Computed values

crystal, method, remark, result
W adatom on pseudomorphic 2 ML Nb/Ta(110), transition-state theory on PBEsol with r2SCAN+rVV10's prefactor, not checked against measurements; the added element's arrangement is assumed, per-path rate constant for hopping in the lowest-barrier direction at 25 °C 1100 s⁻¹; per-path rate constant for hopping in the lowest-barrier direction at 100 °C 78000 s⁻¹; per-path rate constant for hopping in the lowest-barrier direction at 250 °C 9.7e+06 s⁻¹; per-path rate constant for hopping in the lowest-barrier direction at 400 °C 1.4e+08 s⁻¹
single Ga adatom on a MoS2 monolayer, transition-state theory on rev-vdW-DF2 with r2SCAN+rVV10's prefactor, the same calculation in r2SCAN+rVV10 missed its lab check on barriers; the program warned about an electronic state, per-path rate constant for hopping in the lowest-barrier direction at 25 °C 8.2e+10 s⁻¹; per-path rate constant for hopping in the lowest-barrier direction at 100 °C 1.9e+11 s⁻¹
lone Hf ad-atom on W(100), transition-state theory on r2SCAN+rVV10, this method missed its lab check on barriers; the slab's magnetism may be an artefact, per-path rate constant for hopping in the lowest-barrier direction at 25 °C 3.9e-10 s⁻¹; per-path rate constant for hopping in the lowest-barrier direction at 100 °C 9.1e-06 s⁻¹; per-path rate constant for hopping in the lowest-barrier direction at 250 °C 0.88 s⁻¹; per-path rate constant for hopping in the lowest-barrier direction at 400 °C 510 s⁻¹
a single Mo adatom on Ti(0001) under 3% of biaxial compression, transition-state theory on PBEsol, "not checked against measurements; a lower route may have been missed; probably depends on the cell's size; the program warned about an electronic state; functionals disagree on its spin; the clean slab's structure differs between functionals; the prefactor is assumed, and may be tenfold off", per-path rate constant for hopping in the lowest-barrier direction at 25 °C 1.3e+08 s⁻¹; per-path rate constant for hopping in the lowest-barrier direction at 100 °C 1.5e+09 s⁻¹; per-path rate constant for hopping in the lowest-barrier direction at 250 °C 2.4e+10 s⁻¹; per-path rate constant for hopping in the lowest-barrier direction at 400 °C 1.2e+11 s⁻¹